amorphous In-Ga-Zn oxide (In:Ga:Zn = 1:2:1), O atom (bonded to 3 Ga; 2.66 Å from the defect) at an O vacancy (charge +2; the missing O was bonded to 1 In, 1 Ga and 1 Zn; nearest metals Ga at 1.9 Å, Zn at 2.1 Å, In at 3.0 Å, In at 3.1 Å and In at 3.4 Å)
functional: r2SCAN meta-GGA
remark: such values missed their lab check; a learned potential made the glass; the structure isn't a minimum in HSE06; includes a lasting rearrangement of the glass
¹⁷O quadrupole coupling C_Q (eQV_zz/h): 6.40 MHz
quadrupole asymmetry parameter η: 0.16